Calculated properties

PbSiGe2 (P-4m2), +1% uniaxial strain along [110], other dimensions held
functional: PBEsol
average nearest-neighbour interatomic distance: 2.517 angstrom
shortest bond length from Ge to its first coordination sphere: 2.460 angstrom
distance from germanium to the furthest atom in its first coordination sphere: 2.689 angstrom

ordered Al₀.₇₅In₀.₂₅N (Cm), uniaxial strain ∥ [010]: +1.5%, transverse dimensions constant
functional: r2SCAN
average nearest-neighbour interatomic distance: 1.926 angstrom
shortest bond length from In to its first coordination sphere: 2.089 angstrom
distance from indium to the furthest atom in its first coordination sphere: 2.131 angstrom

CoPdPt (P3m1), on the lattice of CoPdNi
functional: PBE
average nearest-neighbour interatomic distance: 2.515 angstrom
average nearest-neighbor distance at the 12-coordinate Pt site: 2.635 angstrom

Pb₂Hg₃SeTe₄ (Imm2), +1.2% [001]/[100] shear strain
functional: PBEsol
average nearest-neighbour interatomic distance: 2.810 angstrom
shortest bond length from Te to its first coordination sphere: 2.786 angstrom
distance from tellurium to the furthest atom in its first coordination sphere: 3.373 angstrom

FePtNi (P3m1), cell parameters taken from FeCoNi
functional: PBEsol
average nearest-neighbour interatomic distance: 2.380 angstrom
average nearest-neighbor distance at the 12-coordinate Pt site: 2.506 angstrom

Fe4Co3Ni (Pmm2), +2% biaxial strain in the (010) plane, other dimensions held
functional: PBEsol
average nearest-neighbour interatomic distance: 2.470 angstrom
shortest bond length from Ni to its first coordination sphere: 2.457 angstrom
distance from nickel to the furthest atom in its first coordination sphere: 2.573 angstrom

cubic perovskite LaAlO₃, (001)-plane biaxial strain: +2%, cell clamped out of plane
functional: PBE
average nearest-neighbour interatomic distance: 2.085 angstrom
shortest bond length from Al to its first coordination sphere: 1.906 angstrom
distance from aluminum to the furthest atom in its first coordination sphere: 1.944 angstrom

PtNi₄ (R3̄m), (0001)-plane biaxial strain: +2%, cell clamped out of plane
functional: PBE
average nearest-neighbour interatomic distance: 2.524 angstrom
shortest bond length from Pt to its first coordination sphere: 2.666 angstrom
distance from platinum to the furthest atom in its first coordination sphere: 2.682 angstrom

Ba₂TiReO₆ (Fm3̄m), cell parameters taken from Sr₂TiReO₆
functional: PBEsol
average nearest-neighbour interatomic distance: 2.114 angstrom
average nearest-neighbor distance at the 12-coordinate Ba site: 2.763 angstrom

Ag3AuCu2Sn2 (Pm), +3% biaxial strain in the (010) plane, other dimensions held
functional: PBEsol
average nearest-neighbour interatomic distance: 2.775 angstrom
shortest bond length from Ag to its first coordination sphere: 2.698 angstrom
distance from silver to the furthest atom in its first coordination sphere: 3.322 angstrom

HfVNb₂N₄ (P2/m), (100)-plane biaxial strain: +1.6%, cell clamped out of plane
functional: LDA
average nearest-neighbour interatomic distance: 2.159 angstrom
shortest bond length from Hf to its first coordination sphere: 2.178 angstrom
distance from hafnium to the furthest atom in its first coordination sphere: 2.183 angstrom

Pd₆Ge₂Si (P6̄2m), (0001)-plane biaxial strain: +3.6%, cell clamped out of plane
functional: PBE
average nearest-neighbour interatomic distance: 2.588 angstrom
shortest bond length from Si to its first coordination sphere: 2.500 angstrom
distance from silicon to the furthest atom in its first coordination sphere: 2.690 angstrom